Calculated properties

CrSnO4 [I-4m2, tetragonal], (100) slab, film 5.7 angstroms in thickness; DFT (PBEsol); surface energy σ: 0.77 J m⁻²
TiMoC [I41md, tetragonal], (110) slab, film 6.0 angstroms in thickness; r2SCAN+SOC; surface energy σ: 2.91 J m⁻²
IrAl3 [Cmcm, orthorhombic], (001) slab, film 12.7 angstroms in thickness; DFT (PBEsol); surface energy σ: 2.01 J m⁻²
V8Co [I4/mmm, tetragonal], (110) slab, film 18.5 angstroms in thickness; MEAM (force field); surface energy σ: 2.58 J m⁻²
ordered Sr0.5Ca0.5Si2 [P-3m1, trigonal], (11-20) slab, film 5.9 angstroms in thickness; PET-OMat-S (machine-learned potential); surface energy σ: 0.69 J m⁻²
Ni2Cu7 [P-31m], (10-10) surface, 11.2 Å film; r2SCAN meta-GGA; surface energy σ: 2.12 J m⁻²
ordered Hf0.25Zr0.5Ti0.25N [C2/m, monoclinic], (010) slab, film 7.9 angstroms in thickness; HSE06 hybrid DFT (remark: doubtful: it includes the strain energy of another functional's geometry); surface energy σ: 2.80 J m⁻²
RuPt2 [I4/mmm, tetragonal], (001) slab, film 5.8 angstroms in thickness; r2SCAN meta-GGA; surface energy σ: 1.82 J m⁻²
lanthanum scandium oxide [P-6m2, hexagonal], (11-20) slab, film 8.9 angstroms in thickness; mBEEF (remark: doubtful: it includes the strain energy of another functional's geometry); surface energy σ: 1.66 J m⁻²
Mg2Ni3In [P63/mmc], (11-20) surface, 7.6 Å film; r2SCAN+rVV10 (remark: doubtful: it includes the strain energy of another functional's geometry); surface energy σ: 1.62 J m⁻²
NbWMo4 [Cmm2, orthorhombic], (100) slab, film 9.5 angstroms in thickness; HISS (remark: doubtful: it includes the strain energy of another functional's geometry); surface energy σ: 3.89 J m⁻²
caesium selenide [Fdd2, orthorhombic], (010) slab, film 9.6 angstroms in thickness; HISS (remark: doubtful: it includes the strain energy of another functional's geometry); surface energy σ: 0.06 J m⁻²
NaMg2AlS4 [I-42m, tetragonal], (100) slab, film 9.0 angstroms in thickness; WC (remark: doubtful: it includes the strain energy of another functional's geometry); surface energy σ: 0.80 J m⁻²
ZrWMoN2 [Cc], (010) surface, 5.2 Å film; HSE06 hybrid DFT (remark: doubtful: it includes the strain energy of another functional's geometry); surface energy σ: 2.33 J m⁻²
PtCu [Pmc21, orthorhombic], (110) slab, film 7.9 angstroms in thickness; DFT (PBEsol); surface energy σ: 2.14 J m⁻²
La2RhSn4 [Amm2, orthorhombic], (010) slab, film 11.5 angstroms in thickness; optB88-vdW (remark: doubtful: it includes the strain energy of another functional's geometry); surface energy σ: 1.03 J m⁻²
V2Mo2C3 [C2/m], (001) surface, 15.2 Å film; PET-MAD-S 1.6 (machine-learned potential); surface energy σ: 2.50 J m⁻²
K4NaAt5 [R-3m], (11-20) surface, 5.0 Å film; r2SCAN+rVV10; surface energy σ: 0.23 J m⁻²
Au5Ag6Cu [Immm, orthorhombic], (001) slab, film 12.0 angstroms in thickness; PET-OMat-S (machine-learned potential); surface energy σ: 0.82 J m⁻²
Ni2Cu [I41/amd, tetragonal], (101) slab, film 10.3 angstroms in thickness; r2SCAN meta-GGA; surface energy σ: 2.34 J m⁻²
TaPd5Al4 [P4/mmm, tetragonal], (101) slab, film 11.6 angstroms in thickness; HSE06 hybrid DFT (remark: doubtful: it includes the strain energy of another functional's geometry); surface energy σ: 1.95 J m⁻²
Rb2CuCl2Br2 [Cmce, orthorhombic], (001) slab, film 10.7 angstroms in thickness; DFT-LDA (remark: doubtful: it includes the strain energy of another functional's geometry); surface energy σ: 0.22 J m⁻²
Ta3Mo [Imma, orthorhombic], (110) slab, film 7.9 angstroms in thickness; EAM (force field); surface energy σ: 2.43 J m⁻²
Cs2CuAuCl2Br4 [I4/mmm, tetragonal], (100) slab, film 7.5 angstroms in thickness; HSEsol (remark: doubtful: it includes the strain energy of another functional's geometry); surface energy σ: 0.11 J m⁻²